DFT-PBEsol gives a single Ti adatom on bare rutile TiO2(110) (unreacted with the surface) (remark: the same calculation in r2SCAN+rVV10 missed its lab check; the intact adatom is only metastable; depends on the slab's thickness) an energy released on adsorbing a free atom from vacuum (positive if exothermic) of 6.17 eV. r²SCAN+rVV10 predicts that Al2O3 (amorphous, OH-terminated, rearranged) with Cl substituted for OH at an areal density of 3.6 nm⁻² (1.11 nm² cell) (remark: a rebuilt layer, which a real surface needn't reach; from a provisional projection; one patch of a glass that a learned potential made) has an average Cl–Al ICOHP of added Cl bonded to 1 Al of -7.23 eV. DFT-HSE06 predicts that N interstitial near the amorphous Al2O3/amorphous InGaZn4O7 interface (1.7 Å into the amorphous InGaZn4O7 from interface 1, bonded to 1 Al + 2 O at charge +3, bonded to 1 O + 3 Zn at charge -1) (remark: one site in one model; one charge is only metastable; the glass itself may hold the carrier; this method missed its lab check) has a 0/-1 CTL referenced to the VBM of amorphous InGaZn4O7 of 2.72 eV, a CTL (0/-1) depth below the a-InGaZn4O7 CBM of -0.25 eV, a 0/-1 CTL referenced to the VBM of amorphous Al2O3 of 2.53 eV and a CTL (0/-1) depth below the a-Al2O3 CBM of 2.91 eV. r²SCAN on HSE06 geometries predicts that interstitial N next to interstitial N in wurtzite AlN (P63mc) (charge -1, spin 1/2, about C1 symmetry, nucleus: Al with 4 N at 1.82 to 1.90 Å, 4.18 Å from the atom with the most spin) has a ²⁷Al quadrupolar coupling constant of -5.03 MHz and a local spin population from Voronoi analysis of 0.006 electrons. rev-vdW-DF2 gives the reaction Ni(CH2CHCH2)2* → Ni(CH2CHCH2)(CH2CCH2)* + H* on Ni-terminated δ-Ni2Si(100) (axes b < a < c) precovered with 8.6 SiCl per nm² (1.05 nm² cell) (remark: this method puts whole depositions too far uphill; the surface itself rearranges; the layer rearranges into a lower form than its reference; an adsorbed state may be short-lived; the layer has a lower arrangement that the search missed) a reaction energy E_rxn, non-interacting separate adsorbates of 1.48 eV. LAK on r²SCAN geometries gives an O atom (bonded to 2 In and 1 Ga; 2.65 Å from the defect) at an O vacancy (charge +2; the missing O was bonded to 4 In; nearest metals In at 2.1 Å, In at 2.2 Å, In at 2.5 Å, In at 2.6 Å and Zn at 3.4 Å) in amorphous multicomponent oxide with In, Ga and Zn cations in a mole ratio of 10:1:1 (remark: such values missed their lab check; a learned potential made the glass) a ¹⁷O C_Q of 5.72 MHz. HSE06 on r²SCAN geometries predicts that a Ga atom (bonded to 4 O at 1.79 to 1.89 Å) (the higher in coupling of 2 such) in amorphous Ga-Zn-O with Ga:Zn = 5:1 (defect-free, quenched sample 6) (remark: such values missed their lab check; a learned potential made the glass) has a C_Q(⁷¹Ga) of -10.5 MHz. r²SCAN on HSE06 geometries predicts that a Cd-for-Sn substitution in rutile stannic oxide (charge 0, spin 1, about D2h symmetry, nucleus: Sn with 6 O at 2.06 Å, 7.07 Å from the atom with the most spin, mean of 2 alike) has a local spin population from Voronoi analysis of 0.001 electrons. r²SCAN+rVV10 gives a short-circuited Ru(0001)/Hf0.5Zr0.5O2(111)/Ru(0001) capacitor with a polar Pca2_1 film (6 cation planes thick, ordered alloy, hcp Ru strained to fit the film, abrupt single-domain model, polarization counted from cubic fluorite, polarized from bottom to top, with one added O atom just under cation plane 3 from the bottom (by its place in the cubic fluorite), one per 45 Å², neutral cell, planes counted from the interface that the polarization points away from) (remark: not checked against measurements; the defect may be spread over several sites) an average Bader charge of the cations in cation plane 1 of 2.62 e, an average Bader charge of the cations in cation plane 2 of 2.67 e, an average Bader charge of the cations in cation plane 3 of 2.67 e, an average Bader charge of the cations in cation plane 4 of 2.67 e, an average Bader charge of the cations in cation plane 5 of 2.67 e and an average Bader charge of the cations in cation plane 6 of 2.53 e. DFT-r2SCAN predicts that Rh diffusion by exchange with a vacancy in pentatitanium trisilicide (Ti5Si3) (P63/mcm, No. 193) (on Ti's site, paired with a vacancy of Ti) (remark: not checked against measurements) has a vacancy–solute binding energy, positive for attraction of 0.24 eV. DFT-r2SCAN gives the fcc Ir(111) / 7 atomic planes of hcp Ru(0001) / fcc Ir(111) junction (listed from the bottom up, strained by up to 0.4%, close-packed rows parallel, the two leads twinned) (remark: an idealized interface) an interplanar spacing across the interface between Ru and the upper Ir of 2.17 Å and a shortest ruthenium–iridium distance between the ruthenium and the iridium on top of it of 2.68 Å. HISS predicts that a C-for-La substitution in A-type lanthanum(III) oxide (net spin 1 μB at charge -2 and 2 μB at charge -3, in a metastable form at charge -3) (remark: it has rearranged away from the named sites; one charge is never the lowest (negative U); the same atoms are lower as another defect; the host also self-traps holes; such values missed their lab check) has an emission linewidth at 0 K for hole capture by the -3 charge state of 0.46 eV. DFT-PBEsol gives the band of the rock of NH2 bonded to Hf (one mode per cell) at the reacting site after the step N-HfCl(NH2)2* + NH3 → N-Hf(NH2)3* + HCl (earlier: HfCl4 binds at N-H and loses Cl as HCl, then NH3 replaces the grafted group's Cl with NH2, releasing HCl (twice)) on (0001) surface of β-Si3N4 bearing 6.0 NH2 and 6.0 NH per square nanometer (1.5 nm² cell) (remark: such values missed their lab check in r2SCAN+rVV10; the product may have lower forms; less sure, as it couples to atoms that were held) an ω_harm of 614 cm⁻¹. DD-RSH-CAM + a hydrogenic model with r²SCAN's band mass predicts that Sb on Pb's site in galena (PbS) (Fm-3m) (remark: spin-orbit coupling matters here, and is left out; this method missed its lab check) has an ε(0/+1) − E_v of 0.59 eV and an E_c − ε(0/+1) of 0.00 eV. DFT-r2SCAN predicts that H interstitial in an amorphous Sn-Zn mixed oxide (Sn:Zn = 2:1 by moles of metal) (charge +1, as a hydroxyl whose O is bonded to Zn at 2.04 Å, Sn at 2.19 Å, Sn at 2.23 Å, with the next O 1.46 Å from H) (remark: a learned potential made the glass; this method's wavenumbers just missed their lab check) has a harmonic O–H stretch wavenumber of 2491 cm⁻¹, a R_O-H of 1.029 Å and a net charge on H by Bader partitioning of 0.63 e. LDA on PBEsol geometries gives randomly placed Ti atoms on Ru sites in ruthenium metal (Ru) (P63/mmc, No. 194) (6.2 per 100 lattice sites) a g(E_F), electronic density of states per atom at the Fermi level of 0.83 states/(eV atom). RPBE//rev-vdW-DF2 gives the CH2CHCH2* + O* → CH2CHCH* + OH* step on the (100) surface of Ir a reaction barrier referenced to the separately adsorbed reactants of 0.98 eV. r²SCAN+rVV10//rev-vdW-DF2 gives the reaction Si2H6* + Cl* → SiH3SiH2* + HCl* on Si-terminated PtSi(011) (axes b < a < c) precovered with 6.3 Cl per nm² (1.58 nm² cell) (remark: the same calculation in rev-vdW-DF2 missed its lab check on clean surfaces' barriers; the barrier may be too high, as the path starts above the reactants' lowest state; the surface itself rearranges; the layer rearranges into a higher form than its reference, and a lower one may exist) a reverse reaction barrier with respect to separately adsorbed products of 1.51 eV. PBE0-D3(BJ)/SMD//B3LYP-D4 predicts that Si-O bond breaking by acid hydrolysis (H3O⁺, aqueous) in the Si(OH)F2-OSiH3 cluster model of SiO2 (no further explicit waters, etchant at 1 mol/L, associative path) (remark: this method missed its lab check; with so few waters the separated reactants lie too high, so the etchant seems too reactive) has a ΔG(separated reactants → reactant complex) at 25 °C of 5.1 kJ mol⁻¹, a Gibbs free energy difference ΔG at 25 °C of transition state 1 (Si-O formation accompanied by H transfer) with respect to the sum of the isolated reactants of 96.4 kJ mol⁻¹, a ΔG(INT) vs. separated reactants (adduct, 25 °C) of 60.8 kJ mol⁻¹, a ΔG(TS2, Si–O cleavage + H transfer) vs. separated reactants at 25 °C of 92.2 kJ mol⁻¹ and a relative free energy of the product complex (PC) at 25 °C, with the sum of the isolated reactants set to zero of 42.4 kJ mol⁻¹. DFT-r2SCAN predicts that Rh2Si (Pnma) (Co2Si-type structure, axes b < a < c, in tension along [100], other stresses relaxed) (remark: this method missed its lab check) has an ideal tensile strength (first maximum of the true stress) of 11.8 GPa and an ideal strength to Young's modulus ratio of 0.126. r²SCAN+rVV10 predicts that nonpolar orthorhombic Pbcn HfO2 co-doped with 6.25% Sc on the cation sublattice and 3.12% H on the anion sublattice (stress-free, one quasi-random Hf30Sc2O62H2 cell) has an effective coordination number of scandium of 5.8, an average length of bonds to Sc of 2.096 Å, an effective coordination number of hafnium of 5.8, an average length of bonds to Hf of 2.078 Å, an effective coordination number of oxygen of 2.9 and an average length of bonds to O of 2.077 Å. r²SCAN+rVV10 with HSE06 band edges predicts that a Ca-for-Sb substitution in antimonselite (antimony(III) selenide) (on the 4c site with 6 Se neighbours at a mean 2.95 Å, with the pure elements as reservoirs) (remark: not checked against measurements) has a formation energy ΔE_f with the Fermi level at the center of the bandgap of -3.71 eV and an equilibrium charge state for a mid-gap Fermi level of -1 e. r²SCAN on HSE06 geometries predicts that Be on Si's site in diamond cubic Si (Fd-3m) (charge -1, spin 1/2, about Cs symmetry) (remark: probably depends on the cell's size) has a summed spin population Σρ(Be) of 0.09 electrons and a summed spin population Σρ(Si) of 0.91 electrons. optB86b-vdW gives a bilayer of H-WSTe (S-W-Te from the bottom) on H-WSTe (Te-W-S from the bottom) midway between AbA BaB and AbA CbC stacking (sites lettered from the bottom, anions in capitals) (remark: not checked against measurements; sensitive to the choice of valence shells) a stacking energy relative to AbA BaB of 13.82 meV per unit cell and a vdW gap d_vdW (atomic plane to atomic plane) of 3.105 Å. r²SCAN+rVV10//rev-vdW-DF2 gives the elementary step CoH(PF3)* → CoH* + PF3* on CoSi2(110) with mixed Co/Si termination (remark: this method puts whole depositions too far uphill) a reaction energy E_rxn, non-interacting separate adsorbates of -0.71 eV. DFT-HSE06 predicts that a Si vacancy in zircon (ZrSiO4) (net spin 0 μB at charge -2 and 1 μB at charge -3, in a metastable form at charge -3) (remark: one charge is never the lowest (negative U); such values missed their lab check) has a ΔE_rel at q = -2, initial geometry q = -3 of 0.99 eV, a dimensionless Huang–Rhys coupling constant S for the defect relaxing in charge state -2 from its charge -3 geometry of 24, an effective phonon energy at charge -2, -2/-3 configuration coordinate of 33 meV, a ΔE_rel at q = -3, initial geometry q = -2 of 0.90 eV, a dimensionless Huang–Rhys coupling constant S for the defect relaxing in charge state -3 from its charge -2 geometry of 23 and an effective phonon energy at charge -3, -2/-3 configuration coordinate of 30 meV. RPBE//r²SCAN+rVV10 predicts that a rearranged form of bare C54-TiSi2(001), after adsorbing 11.5 N per nm² (1.57 nm² cell) (remark: a rebuilt layer, which a real surface needn't reach) has an electronic work function of 4.33 eV and a ΔΦ relative to the unmodified surface of 0.04 eV. LAK on r²SCAN geometries gives an O atom (bonded to 1 In and 2 Ga; 2.68 Å from the defect) at interstitial H (charge -1; as H on metal; nearest metals Ga at 1.6 Å, Ga at 2.2 Å, Ga at 2.6 Å, In at 2.8 Å and Ga at 3.1 Å) in amorphous In-Ga-O with In:Ga = 1:2 (remark: such values missed their lab check; a learned potential made the glass; usually not the lowest form at this charge) a ¹⁷O C_Q of 4.60 MHz. rev-vdW-DF2 gives an ordered monolayer of the thiol C12H26S (R-SH → RS* + ½ H2, R = dodecyl) on uncovered β-Mo2N (001) surface (5.54 molecules per nm², 1 per cell) (remark: this kind of calculation missed its lab check; r2SCAN+rVV10's magnetism here may be an artefact; such changes were mostly too negative) a work function change upon coating of -0.71 eV. PBEsol on HSE06 geometries gives an Ir-for-Si substitution in 4H-carborundum (4H polytype, charge -1, spin 1, on the hexagonal site of Si, about Cs symmetry, nucleus: Si with 4 C at 1.85 to 1.90 Å, 3.08 Å from the atom with the most spin, mean of 2 alike) (remark: the ground state is unsure) a local spin population from Voronoi analysis of 0.041 electrons. ωB97M-V/C-PCM//B3LYP-D4 gives the corner-site SiF-Si bond of a Si10 cluster model of H-terminated Si(111), oxidized in water by HO2⁻ (3 further explicit waters, etchant at 1 mol/L, multistep oxidation) (remark: this method missed its lab check) a Gibbs free energy of the intermediate (bond intact) relative to the separated reactants at 25 °C of -0.7 kJ mol⁻¹ and a Gibbs free energy of TS2 (Si–O formation, Si–Si and O–O cleavage, H transfer) relative to the separated reactants at 25 °C of 28.4 kJ mol⁻¹. HSE06//r²SCAN+rVV10 predicts that Au on 1L 1T-PtSe2 (one adsorbed atom) (remark: the same calculation in r2SCAN+rVV10 missed its lab check on barriers; the program warned about an electronic state; may depend on the cell and k-mesh) has an adatom migration barrier for hopping in the most favorable direction of 0.199 eV.